First-principles data

We ran one-shot HSE06 on r2SCAN+rVV10 orbitals and geometries on a free-standing (101) film of 6 cation layers cut from tetragonal (P42/nmc) Hf0.5Zr0.5O2 (indexed on a 3.6 × 3.6 × 5.2 Å cell, Hf and Zr in alternate planes, bare, doped with 1 Ta for Hf and 1 N for O per 45 Å² cell, dopants in the second cation layer) (remark: not checked against measurements; the doped film is only metastable) and found that its Ta solution energy with monoclinic TaON as source and monoclinic HfO$_{2}$ as sink is 0.104 eV per Ta.